Calculated properties

Crystal; System; Method; Remark; Shortest axis of the pseudocubic unit cell [angstrom]; Length of the middle pseudocubic axis [angstrom]; max(a_pc, b_pc, c_pc) [angstrom]
tetragonal (P42/nmc) Hf0.5Zr0.5O2 with S on 3.12% of the anion sites; stress-free, one quasi-random Hf16Zr16O62S2 cell; r2SCAN; "not checked against measurements; the tetragonal cell is distorted, and is tetragonal only on average"; 5.123; 5.140; 5.293
antipolar ZrO2 (orthorhombic, Pbca, No. 61) with cation-site occupancies of 3.12% La and 3.12% Al and a compensating O-site vacancy fraction of 1.56%; stress-free, one quasi-random Zr30LaAlO63 cell; LDA; not checked against measurements; 4.987; 5.038; 5.202